First-principles data

rhombohedral Na2O6PuY in R3 by r²SCAN shifted to the HSE06 gap → direct absorption onset at α = 1 μm⁻¹ 3.34 eV, calculated absorption onset relative to the band gap 0.06 eV, direct absorption onset at α = 10 μm⁻¹ 3.41 eV, direct optical absorption coefficient α at λ = 589 nm 0.00 per μm, ideal solar cell efficiency for a 0.5 μm thick absorber with direct absorption only 2.0 %
trigonal K2O8RbV2Y in P-3m1 by r²SCAN shifted to the HSE06 gap → direct absorption onset at α = 1 μm⁻¹ 5.11 eV, calculated absorption onset relative to the band gap 0.13 eV, direct absorption onset at α = 10 μm⁻¹ 5.40 eV, direct optical absorption coefficient α at λ = 589 nm 0.00 per μm, ideal solar cell efficiency for a 0.5 μm thick absorber with direct absorption only 0.0 %
monoclinic BaInNdO4 in P21/c by r²SCAN shifted to the HSE06 gap (remark: 4f levels left out) → direct absorption onset at α = 1 μm⁻¹ 4.65 eV, calculated absorption onset relative to the band gap 0.48 eV, direct absorption onset at α = 10 μm⁻¹ 5.27 eV, direct optical absorption coefficient α at λ = 589 nm 0.00 per μm, ideal solar cell efficiency for a 0.5 μm thick absorber with direct absorption only 0.0 %
monoclinic Br2CsFHg in P21/m by r²SCAN+rVV10 shifted to the HSE06 gap → direct absorption onset at α = 1 μm⁻¹ 3.29 eV, calculated absorption onset relative to the band gap 0.08 eV, direct absorption onset at α = 10 μm⁻¹ 3.94 eV, direct optical absorption coefficient α at λ = 589 nm 0.00 per μm, ideal solar cell efficiency for a 0.5 μm thick absorber with direct absorption only 2.2 %
orthorhombic C5H5ClN4 in Cmce by r²SCAN+rVV10 shifted to the HSE06 gap → direct absorption onset at α = 1 μm⁻¹ 3.96 eV, calculated absorption onset relative to the band gap 0.06 eV, direct absorption onset at α = 10 μm⁻¹ 5.00 eV, direct optical absorption coefficient α at λ = 589 nm 0.00 per μm, ideal solar cell efficiency for a 0.5 μm thick absorber with direct absorption only 0.0 %
monoclinic NiO6Pt2Rb2 in C2/m by r²SCAN+U shifted to the HSE06 gap → direct absorption onset at α = 1 μm⁻¹ 3.60 eV, calculated absorption onset relative to the band gap 0.08 eV, direct absorption onset at α = 10 μm⁻¹ 4.03 eV, direct optical absorption coefficient α at λ = 589 nm 0.00 per μm, ideal solar cell efficiency for a 0.5 μm thick absorber with direct absorption only 0.8 %
monoclinic C12H8CdCl2N2 in C2/c by r²SCAN+rVV10 shifted to the HSE06 gap → direct absorption onset at α = 1 μm⁻¹ 3.62 eV, calculated absorption onset relative to the band gap 0.09 eV, direct absorption onset at α = 10 μm⁻¹ 3.82 eV, direct optical absorption coefficient α at λ = 589 nm 0.00 per μm, ideal solar cell efficiency for a 0.5 μm thick absorber with direct absorption only 0.9 %
monoclinic K2Co(HPO3)2·2H2O in C2/m by r²SCAN+U shifted to the HSE06 gap → direct absorption onset at α = 1 μm⁻¹ 5.77 eV, calculated absorption onset relative to the band gap 0.75 eV, direct absorption onset at α = 10 μm⁻¹ 7.48 eV, direct optical absorption coefficient α at λ = 589 nm 0.00 per μm, ideal solar cell efficiency for a 0.5 μm thick absorber with direct absorption only 0.0 %
C15H17Cl2NO in Cc by r²SCAN+rVV10 shifted to the HSE06 gap → direct absorption onset at α = 1 μm⁻¹ 4.61 eV, calculated absorption onset relative to the band gap 0.07 eV, direct absorption onset at α = 10 μm⁻¹ 5.37 eV, direct optical absorption coefficient α at λ = 589 nm 0.00 per μm, ideal solar cell efficiency for a 0.5 μm thick absorber with direct absorption only 0.0 %
triclinic C14H15NO6 in P-1 by r²SCAN+rVV10 shifted to the HSE06 gap → direct absorption onset at α = 1 μm⁻¹ 3.44 eV, calculated absorption onset relative to the band gap 0.01 eV, direct absorption onset at α = 10 μm⁻¹ 3.47 eV, direct optical absorption coefficient α at λ = 589 nm 0.00 per μm, ideal solar cell efficiency for a 0.5 μm thick absorber with direct absorption only 1.4 %
Sr2PoBr2 in P-3m1 by r²SCAN+rVV10 shifted to the HSE06 gap → direct absorption onset at α = 1 μm⁻¹ 3.34 eV, calculated absorption onset relative to the band gap 0.05 eV, direct absorption onset at α = 10 μm⁻¹ 3.87 eV, direct optical absorption coefficient α at λ = 589 nm 0.00 per μm, ideal solar cell efficiency for a 0.5 μm thick absorber with direct absorption only 1.9 %
orthorhombic C4N6Pb in Pnma by r²SCAN shifted to the HSE06 gap → direct absorption onset at α = 1 μm⁻¹ 4.78 eV, calculated absorption onset relative to the band gap 0.01 eV, direct absorption onset at α = 10 μm⁻¹ 4.79 eV, direct optical absorption coefficient α at λ = 589 nm 0.00 per μm, ideal solar cell efficiency for a 0.5 μm thick absorber with direct absorption only 0.0 %